DFT results

Formula & Symmetry & Case & Theory & Remark & Result \\
\hline
cubic Sr$_4$Ga$_6$O$_{12}$S & I$\bar{4}$3m & - & mBJ & - & median of the energy distribution of optical transitions 11.63 eV \\
tetragonal ZrGe$_2$ & P4/nmm & - & LDA (VWN) & doubtful: it includes the strain energy of another functional's geometry & ΔE relative to P6222 173.5 meV/atom \\
tetragonal AgZnNbO$_4$ & I$\bar{4}$ & - & DFT-r2SCAN & - & atomic volume 16.5 Å^3/atom \\
rhombohedral C$_6$H$_{18}$Cr$_2$N$_{12}$ & R$\bar{3}$ & P = 2 GPa & rVV10 & - & magnetic moment 0.16 μB per atom \\
trigonal Ag$_7$Au$_2$Sn$_3$ & P3m1 & - & DFT-r2SCAN & - & mean density of states in a window of roughly ±0.4 eV centred on E$_F$ 0.295 states/eV per atom \\
monoclinic Cd$_3$Zn$_8$ & C2/m & cell parameters taken from Au$_3$Zn$_8$ & HISS & - & mean density of states in a window of roughly ±0.4 eV centred on E$_F$ 0.255 states/eV per atom \\
trigonal CoCu$_3$Al$_6$ & P3m1 & uniaxial [1$\bar{1}$00] strain of -1% & DFT-r2SCAN & - & atomic volume 14.1 Å^3/atom \\
tetragonal In$_4$GeS$_3$ & I4/mmm & - & DFT-r2SCAN & - & a 5.622 Å; unit-cell edge length c 11.20 Å; mass per unit volume 5.890 g cm⁻³; mean NN distance 2.792 Å \\
cubic Ti$_5$Ni$_3$ & Im$\bar{3}$m & - & DFT-HSE06 & without LO-TO splitting & ω$_{max}$(Γ) 234 cm^-1 \\
trigonal SiBi$_4$Te$_7$ & P$\bar{3}$m1 & - & r²SCAN+rVV10 & - & a 4.340 Å; unit-cell edge length c 24.45 Å; mass per unit volume 7.315 g cm⁻³; mean NN distance 3.047 Å; minimum first-shell distance around Si 2.955 Å; longest Si bond length in the first coordination shell 2.955 Å \\
monoclinic ordered Hf$_{0.25}$Ti$_{0.75}$O$_2$ & Cm & +2% biaxial strain parallel to (100) & DFT-r2SCAN & - & E$_{strain}$ 8.326 meV/atom; average in-plane stress (tensile positive) 5.601 GPa \\
monoclinic Na$_2$CN$_2$ & C2/m & - & DFT-r2SCAN & - & CBM effective mass 0.69 m₀ \\
monoclinic ZnIn$_2$SnN$_4$ & Pm & - & DFT-PBEsol & without LO-TO splitting & ω$_{max}$(Γ) 609 cm^-1 \\
hexagonal Sc$_2$S & P6$_3$mc & P = 2 GPa & MS0 & - & calculated bandgap energy 0.00 eV \\
Tl2LiMnH6 & P-3m1 & on the lattice of Cs2LiMnH6 & DFT-HSE06 & - & magnetic moment 0.20 μB per atom \\
tetragonal FeIn$_5$ & I4/mcm & - & DFT-r2SCAN & doubtful: two programs disagree under PBEsol & mass per unit volume 7.568 g cm⁻³ \\
K2PdSe2 & Cmc21 & - & DFT-PBEsol & - & θ$_D$ from elastic constants 184.1 K \\
Zr3NbTa6Si8 & P1 & - & MACE-MPA-0 (machine-learned potential) & - & atomic volume 16.6 Å^3/atom \\
Tl2MnSiSe4 & I-42m & - & HISS & - & atomic volume 26.8 Å^3/atom \\
hexagonal LiTaTe$_2$ & P6$_3$/mmc & - & DFT-r2SCAN & - & calculated min. direct gap 0.969 eV \\
beta-Li3PO4 & Pmn21 & -1% uniaxial strain along [100] & PET-OMat-S (machine-learned potential) & - & E$_{strain}$ 0.306 meV/atom; axial stress under uniaxial loading (tensile positive) -1.016 GPa \\
ZrCdAl2 & P4/mmm & on the lattice of ZrGaAl2 & DFT-HSE06 & - & elastic stiffness constant C$_{13}$ 75.02 GPa; elastic stiffness constant C$_{33}$ 240.4 GPa; elastic stiffness constant C$_{44}$ 84.83 GPa; Poisson's ratio (Voigt–Reuss–Hill average) 0.238; isotropic aggregate V$_P$ 6.445 km s⁻¹; shear sound speed (polycrystalline) 3.778 km s⁻¹ \\
tetragonal La$_4$AsS$_7$ & P$\bar{4}$m2 & - & DFT-PBEsol & - & calculated bandgap energy 0.00 eV \\
monoclinic Ga$_2$AlB$_2$As$_5$ & Cm & +1% biaxial strain parallel to (010) & AK13 & - & CBM effective mass 0.28 m₀ \\
orthorhombic MgAg$_2$TeSe$_4$ & Imma & - & DFT-r2SCAN & - & calculated bandgap energy 0.00 eV \\
tetragonal Ag$_2$FeCuSb$_2$O$_8$ & P$\bar{4}$ & - & DFT-PBEsol & - & elastic stiffness constant C$_{44}$ 7.36 GPa; maximum atom-resolved spin moment 3.457 μB; Poisson's ratio (Voigt–Reuss–Hill average) 0.407; isotropic aggregate V$_P$ 3.332 km s⁻¹; shear sound speed (polycrystalline) 1.318 km s⁻¹; θ$_D$ from elastic constants 182.4 K \\
triclinic HfTa$_2$AlC$_4$ & P1 & P1 chemical order, 50% hetero-pairs & rMS-RPBEl & doubtful: it includes the strain energy of another functional's geometry & formation energy per atom -0.48 eV atom⁻¹ \\
trigonal Sr$_3$Au$_2$Zn$_2$As$_4$ & P$\bar{3}$m1 & - & TM & - & mean density of states in a window of roughly ±0.4 eV centred on E$_F$ 0.108 states/eV per atom \\
tetragonal SrMg$_2$Ag$_2$ & I4/mmm & - & DFT-PBEsol & - & mass per unit volume 4.837 g cm⁻³; mean NN distance 2.911 Å; a 4.381 Å; unit-cell edge length c 12.59 Å; mean distance between the silver site and the 5 closest atoms 2.803 Å \\
TlGaSSe & P3m1 & - & AK13 & - & CBM effective mass 0.20 m₀ \\
Ru4Co4Si3Ge & Pm & - & PET-OMat-S (machine-learned potential) & - & incompressibility 217 GPa \\
tetragonal Ru$_2$CuNiAl$_4$ & P4mm & - & PET-OMat-S (machine-learned potential) & - & lowest zone-centre optic mode frequency (negative when imaginary) 97.79 cm^-1 \\